formula, theory, remark, result
Sn(100) bonded to TaN(10−11) (ε-TaN type), r²SCAN+rVV10, -, "separation work 1.78 J/m²; effective work of adhesion min(W_sep, 2γ_metal) 1.19 J/m²; Young's contact angle 0 deg; interlayer distance at the interface 1.94 Å"
"film of α-Al(111) on tetragonal LaCuOSe(101), coincidence cell 2", r²SCAN+rVV10, this method failed a lab check: work of separation, ideal work of separation (W_sep) 0.961 J/m²
film of pyrite-type PdSb2(110) on rhombohedral RbHoSe2(10-14), r²SCAN+rVV10, this method failed a lab check: work of separation, ideal work of separation (W_sep) 0.726 J/m²
film of rhombohedral Sb2Te2Se(0001) on hexagonal MoTe2(0001), r²SCAN+rVV10, -, ideal work of separation (W_sep) 0.284 J/m²; shortest distance across the interface 3.84 Å; interface dipole potential step ΔV -0.00165 eV
film of bcc V(100) on cubic TiN(100), r²SCAN+rVV10, -, ideal work of separation (W_sep) 4.82 J/m²; shortest distance across the interface 1.95 Å; interfacial contact potential 1.02 eV
"Pnnm InS(010) on P63/mmc MoTe2(0001), fit 2", r²SCAN+rVV10, -, ideal work of separation (W_sep) 0.256 J/m²; shortest distance across the interface 3.57 Å; interface dipole potential step ΔV 0.269 eV
"film of hexagonal WN(10-10) on cubic Ge(111), coincidence cell 3", r²SCAN+rVV10, this method failed a lab check: work of separation, ideal work of separation (W_sep) 1.49 J/m²
film of cubic BaS(100) on tetragonal BaTiO3(100), r²SCAN+rVV10, -, ideal work of separation (W_sep) 0.738 J/m²; shortest distance across the interface 2.37 Å; interface dipole potential step ΔV -1.08 eV